Formula	Symmetry	Case	Functional	Result
sudburyite (PdSb)	P63/mmc	(11-20) surface, 8.1 Å film	DFT-LDA	mean nearest-neighbour distance 2.640 Å; vertical distance between the film's topmost and bottommost nuclei 6.143 Å; minimum distance between any two atoms 2.595 Å
Ga2PSb	-	(11-20) film, about 8 Å thick, with Bi for the outermost Sb	DFT (PBE)	mean nearest-neighbour distance 2.446 Å; geometric thickness (center to center of the outermost atoms) 7.503 Å; minimum distance d$_{min}$ from a substitution site to any atom in the rest of the slab 2.699 Å
Cd4HgTe5	Imm2	(100) surface, 4.6 Å film	DFT (PBEsol)	mean nearest-neighbour distance 2.746 Å; vertical distance between the film's topmost and bottommost nuclei 2.889 Å; minimum distance between any two atoms 2.745 Å
(11-20) Hg$_{2}$PBr surface	R3m	8.7 Å slab	DFT (PBE)	mean nearest-neighbour distance 2.488 Å; vertical distance between the film's topmost and bottommost nuclei 7.306 Å; minimum distance between any two atoms 2.398 Å
SbI3	-	sheet	DFT (PBEsol)	mean nearest-neighbour distance 3.012 Å; geometric thickness (center to center of the outermost atoms) 3.538 Å; a-axis lattice constant 7.431 Å; average bond length from Sb to its 6 closest atoms 3.012 Å
(100) In$_{3}$P$_{2}$Sb surface	I-4m2	8.8 Å slab	DFT (PBE)	mean nearest-neighbour distance 2.613 Å; vertical distance between the film's topmost and bottommost nuclei 7.263 Å; minimum distance between any two atoms 2.542 Å
(0001) ZrTi$_{3}$ surface	P6$_{3}$/mmc	9.4 Å slab	DFT (PBEsol)	mean nearest-neighbour distance 2.775 Å; vertical distance between the film's topmost and bottommost nuclei 6.929 Å; minimum distance between any two atoms 2.751 Å
(010) TiMoAl$_{6}$ surface	C2/m	5.7 Å slab	DFT (PBE)	mean nearest-neighbour distance 2.664 Å; vertical distance between the film's topmost and bottommost nuclei 3.922 Å; minimum distance between any two atoms 2.583 Å
(110) IrCo$_{3}$ surface	Cmc2$_{1}$	4.4 Å slab	DFT (PBE)	mean nearest-neighbour distance 2.445 Å; vertical distance between the film's topmost and bottommost nuclei 3.044 Å; minimum distance between any two atoms 2.435 Å
(010) CrB-type ZrNi surface	-	19.7 Å slab	r2SCAN meta-GGA	mean nearest-neighbour distance 2.631 Å; vertical distance between the film's topmost and bottommost nuclei 17.68 Å; minimum distance between any two atoms 2.590 Å
rhombohedral Bi2SSeTe	R3m, #160	freestanding sheet, 1 ML	PBE+D3(BJ)	mean nearest-neighbour distance 2.938 Å; geometric thickness (center to center of the outermost atoms) 6.966 Å; a-axis lattice constant 4.144 Å
(11-20) CdHgSTe surface	R3m	4.4 Å slab	DFT (PBEsol)	mean nearest-neighbour distance 2.535 Å; vertical distance between the film's topmost and bottommost nuclei 3.025 Å; minimum distance between any two atoms 2.466 Å